Calculated properties

Within DFT-HSE06, PbSSe<sub>2</sub>TeZn<sub>3</sub> (Cm) is found to have a lowest optical phonon at the zone centre (negative if imaginary) of 53.27 cm⁻¹.